{"compound": "NbTi2SSe5", "space_group": "P3m1", "system": "biaxially strained by +3% in the (0001) plane", "method": "r2SCAN+rVV10", "volume [Å³ per atom]": 22.5}
{"compound": "ordered Ba0.8Sr0.2O", "space_group": "I4/m", "method": "rigid-ion Morse (force field)", "volume [Å³ per atom]": 20.0}
{"compound": "CeNiHg", "space_group": "P-62m", "method": "r2SCAN+rVV10", "volume [Å³ per atom]": 20.0}
{"compound": "K2LiAg3V2O8", "space_group": "P-4", "system": "biaxially strained by +1% in the (001) plane", "method": "DFT-PBEsol", "volume [Å³ per atom]": 14.4}
{"compound": "Ir2CdGa", "space_group": "Fm-3m", "method": "PET-MAD-S 1.6 (machine-learned potential)", "volume [Å³ per atom]": 15.2}
{"compound": "Cd2PbSe2Te", "space_group": "P3m1", "method": "MACE-MPA-0 (machine-learned potential)", "volume [Å³ per atom]": 35.3}
{"compound": "AgCdAlTe3", "space_group": "Cm", "system": "biaxially strained by +0.8% in the (001) plane", "method": "DFT-HSE06", "volume [Å³ per atom]": 32.6}
{"compound": "La3GeN2", "space_group": "I4/mmm", "method": "DFT-PBEsol", "volume [Å³ per atom]": 23.2}